Formula & Space group & Case & Functional & Remark & Result \\
\hline
wurtzite GaN & P63mc & Sc on Ga's site next to interstitial N, charge +1, spin 1, about Cs symmetry & PBEsol on HSE06 geometries & - & total spin population on the Ga atoms 0.17 electrons; total spin population on the N atoms 1.75 electrons; total spin population on the Sc atoms 0.08 electrons \\
β-gallium sesquioxide & #12 & K on the Ga site, charge state +2, S = 2, Ga site with 4 O neighbors at 1.84 Å on average, approximate C1 symmetry & HSE06 & a lower, rearranged state exists; the ground state is unsure & total spin population on the Ga atoms -0.08 electrons; total spin population on the K atoms 0.08 electrons; total spin population on the O atoms 4.00 electrons \\